DFT results

optB86b-vdW gives a parallel bilayer of CdI2-type ZnBr2 on HfSe2 in AbC CaB stacking (stacking listed bottom to top, anions in uppercase, layers strained to a common in-plane lattice constant) (remark: not checked against measurements) an electrostatic potential offset between vacuum plateaus (top minus bottom) of 112.8 mV.
HSE06-D3(BJ) on r2SCAN+rVV10 geometries gives a 6-layer WS₂ slab with layer sequence AbA, CaC, BcB, CaC, AbA, BcB, listed from the bottom (sites labeled bottom to top, uppercase for anions and lowercase for cations) (remark: not checked against measurements) an electrostatic potential offset between vacuum plateaus (top minus bottom) of -49.5 mV and a perpendicular 2D polarization P_⊥ (positive from bottom to top) of -0.438 pC/m.
optB86b-vdW gives an antiparallel bilayer of GaSe-type AlSe on HfSe2 in AbC AccA stacking (sites lettered from the bottom, anions in capitals, strained to a common lattice) (remark: not checked against measurements) an electrostatic potential offset between vacuum plateaus (top minus bottom) of 85.6 mV, an interlayer shear phonon frequency with the layers treated as rigid of 14.9 cm^-1 and a rigid-layer LBM frequency of 29.7 cm^-1.
HSE06-D3(BJ) on r2SCAN+rVV10 geometries predicts that a bilayer of ZrSSe (S-Zr-Se from the bottom) in AbC BaC stacking (sites labeled bottom to top, uppercase for anions and lowercase for cations) (remark: not checked against measurements) has an electrostatic potential offset between vacuum plateaus (top minus bottom) of -142.2 mV.
HSE06-D3(BJ) on r2SCAN+rVV10 geometries predicts that a bilayer of MoSSe (S-Mo-Se from the bottom) on MoSSe (Se-Mo-S from the bottom) in AbA BcB stacking (at -2% biaxial strain, sites lettered from the bottom, anions in capitals) (remark: not checked against measurements) has an electrostatic potential offset between vacuum plateaus (top minus bottom) of -55.3 mV.
HSE06-D3(BJ) on r2SCAN+rVV10 geometries predicts that a bilayer of GaSe-type GaInS2 (S-Ga-In-S from the bottom) on GaSe midway between AbbA BccB and AbbA CaaC stacking (sites lettered from the bottom, anions in capitals, strained to a common lattice) (remark: not checked against measurements) has an electrostatic potential offset between vacuum plateaus (top minus bottom) of -399.2 mV.
rev-vdW-DF2 predicts that a bilayer of GaSe-type GaInS2 (S-In-Ga-S from the bottom) on PtSe2 in AbC BaaB stacking (stacking listed bottom to top, anions in uppercase, layers strained to a common in-plane lattice constant) (remark: not checked against measurements) has an electrostatic potential offset between vacuum plateaus (top minus bottom) of 329.7 mV, an interlayer shear phonon frequency with the layers treated as rigid of 15.2 cm^-1 and a rigid-layer LBM frequency of 27.0 cm^-1.
optB86b-vdW gives a bilayer of ZrSSe (S-Zr-Se from the bottom) on PtSe2 midway between AbC AbC and AbC BcA stacking (sites lettered from the bottom, anions in capitals, strained to a common lattice) (remark: not checked against measurements) an electrostatic potential offset between vacuum plateaus (top minus bottom) of -90.3 mV.
HSE06-D3(BJ) on r2SCAN+rVV10 geometries predicts that 6-layer MoS₂ stacked as AbA BcB CaC AbA BcB AbA (anion sites upper case, cation sites lower case) (sites labeled bottom to top, uppercase for anions and lowercase for cations) (remark: not checked against measurements) has an electrostatic potential offset between vacuum plateaus (top minus bottom) of -154.9 mV and a perpendicular 2D polarization P_⊥ (positive from bottom to top) of -1.372 pC/m.
HSE06-D3(BJ) on r2SCAN+rVV10 geometries gives ZnCl₂ (CdI₂ type) on HfS₂ as a parallel bilayer in the laterally shifted AbC BcA stacking (stacking listed bottom to top, anions in uppercase, layers strained to a common in-plane lattice constant) (remark: not checked against measurements) an electrostatic potential offset between vacuum plateaus (top minus bottom) of 34.1 mV.
HSE06-D3(BJ) on r2SCAN+rVV10 geometries predicts that a 6-layer WSe₂ film with stacking AbA BcB CaC BcB CaC BcB, lettered from the bottom (sites labeled bottom to top, uppercase for anions and lowercase for cations) (remark: not checked against measurements) has an electrostatic potential offset between vacuum plateaus (top minus bottom) of -46.3 mV and a perpendicular 2D polarization P_⊥ (positive from bottom to top) of -0.410 pC/m.
HSE06-D3(BJ) on r2SCAN+rVV10 geometries gives a bilayer of GaSe-type GaInTe2 (Te-Ga-In-Te from the bottom) in AbbA AccA stacking (sites labeled bottom to top, uppercase for anions and lowercase for cations) (remark: not checked against measurements) an electrostatic potential offset between vacuum plateaus (top minus bottom) of -200.6 mV.